1. La3RuSbSiO2Cl (P4/nmm): r2SCAN+rVV10 formation energy -2.44 eV/atom
2. Ba6Au2Sc2HfO10 (I4/mmm): DFT (r2SCAN) formation energy -2.89 eV/atom
3. NaSr2Zr5Zn14 (R3m): r2SCAN+rVV10 formation energy -0.30 eV/atom
4. CaB2O4 (Pbcn): DFT (r2SCAN) formation energy -2.91 eV/atom; vs measured: formation enthalpy -2.994 eV/atom (298 K)
5. La2Co2Al (C2/c): DFT (r2SCAN) formation energy -0.13 eV/atom
6. bixbyite-type Bi2O3: hybrid DFT (HSE06) formation energy -0.98 eV/atom; vs measured: Bi2O3 (P21/c): formation enthalpy -573.9 kJ/mol
7. Cu2SiO3 (Cmc21): DFT (r2SCAN) formation energy -1.63 eV/atom
8. Bi3ScS6 (Ia-3): r2SCAN+rVV10 formation energy -0.84 eV/atom
9. TlB3O5 (C2/c): DFT (r2SCAN) formation energy -2.34 eV/atom
10. NaCu3O4 (Pmmm): DFT (r2SCAN) formation energy -0.96 eV/atom
11. Co3IrSi8 (Pm-3m): DFT (r2SCAN) formation energy -0.42 eV/atom
12. K4PtIn2 (P-3m1): r2SCAN+rVV10 formation energy -0.20 eV/atom
13. Zr15N16 (P-1): DFT (r2SCAN) formation energy -1.91 eV/atom
14. Rh5Bi8 (C2/m): r2SCAN+rVV10 formation energy -0.18 eV/atom
15. Ni2Cu7Be8Sn (P4/nmm): DFT (r2SCAN) formation energy -0.14 eV/atom
16. Nb3Sn2B4 (Cmmm): DFT (r2SCAN) formation energy -0.52 eV/atom
17. CsY2CuSe4 (Cmcm): hybrid DFT (HSE06) formation energy -1.71 eV/atom
18. Ti2TaP6TeO24 (R3): r2SCANh formation energy -2.51 eV/atom
19. Bi3GaAl2Mo2Se13 (P312): HSE06+D3 formation energy -0.59 eV/atom
20. RhTaVO6 (P42nm): r2SCAN+U formation energy -2.35 eV/atom
21. LiSn2As3 (Cmc21): DFT (r2SCAN) formation energy -0.16 eV/atom
22. Hf3CuHgB5 (P-3m1): DFT (r2SCAN) formation energy -0.77 eV/atom
23. Ru2AlSi2 (P4/mmm): DFT (r2SCAN) formation energy -0.67 eV/atom
24. Dy6Ni16Be7 (Fm-3m): DFT (r2SCAN) formation energy -0.36 eV/atom